DFT results

- ordered Hf0.5Zr0.5O2 (Pc), gold incorporated on the hafnium sublattice (Au_Hf), polar orthorhombic phase, Hf and Zr in alternate (001) planes, charge 0, spin 1/2, about C1 symmetry, nucleus: O with 2 Zr at 2.07 to 2.16 Å and 1 Hf at 2.12 Å, 4.45 Å from the atom with the most spin: DD-PBE0 on HSE06 geometries isotropic hyperfine interaction with the oxygen-17 nucleus -17.2 MHz, A_dip(¹⁷O) (A∥ = A_iso + 2A_dip) -7.72 MHz, electric quadrupole interaction constant eQV_zz/h of O-17 -1.62 MHz, net unpaired spin inside the atomic Voronoi polyhedron 0.048 electrons
- alpha-aluminium oxide (R-3c), nitrogen-germanium pair (N_O–Ge_Al), charge -1, spin 1/2, about C1 symmetry, nucleus: O with 3 Al at 1.81 to 1.94 Å and 1 Ge at 2.20 Å, 2.2 Å from the atom with the most spin: PBEsol on HSE06 geometries (remark: this charge is never the stable one) isotropic hyperfine interaction with the oxygen-17 nucleus -43.3 MHz, A_dip(¹⁷O) (A∥ = A_iso + 2A_dip) -8.18 MHz, electric quadrupole interaction constant eQV_zz/h of O-17 1.94 MHz, net unpaired spin inside the atomic Voronoi polyhedron 0.055 electrons
- sinoite (disilicon dinitride oxide), oxygen-aluminum pair (O_N–Al_Si), charge -1, spin 1/2, about C1 symmetry, nucleus: O with 1 Si at 1.59 Å and 1 Al at 1.74 Å, part of the defect, 2.73 Å from the atom with the most spin: DD-PBE0 on HSE06 geometries (remark: this charge is never the stable one) isotropic hyperfine interaction with the oxygen-17 nucleus 0.39 MHz, A_dip(¹⁷O) (A∥ = A_iso + 2A_dip) -0.17 MHz, electric quadrupole interaction constant eQV_zz/h of O-17 -3.34 MHz, net unpaired spin inside the atomic Voronoi polyhedron 0.000 electrons
- hafnon (hafnium orthosilicate), scandium incorporated on the hafnium sublattice (Sc_Hf), charge 0, spin 1/2, about C1 symmetry, nucleus: O with 1 Si at 1.61 Å and 2 Hf at 2.12 to 2.26 Å, 2.63 Å from the atom with the most spin: HSE06 hybrid DFT (remark: a lower, rearranged state exists) isotropic hyperfine interaction with the oxygen-17 nucleus -2.12 MHz, A_dip(¹⁷O) (A∥ = A_iso + 2A_dip) -7.09 MHz, electric quadrupole interaction constant eQV_zz/h of O-17 -2.46 MHz, nuclear quadrupole coupling asymmetry η 0.75, net unpaired spin inside the atomic Voronoi polyhedron 0.038 electrons, Ns↑ − Ns↓ in the atom's PAW sphere 0.001 electrons